Calculated properties

[HSE06] Ag1 Cl2 K3 (space group P-3m1): calculated band gap = 1.55 eV